Simulation summary

crystal, space group, system, theory, result, experimental value
BaMo2O7, P21/c, -, r2SCAN, ρ_calc 4.96 g/cm³; energy relative to competing phases 25 meV/atom; cohesive energy E_c 5.78 eV per atom, -
Nb2O5, Pmmn, no spin, r2SCAN, formation energy per atom -2.88 eV per atom, Nb2O5 (monoclinic): formation enthalpy = -1897 kJ/mol (298 K)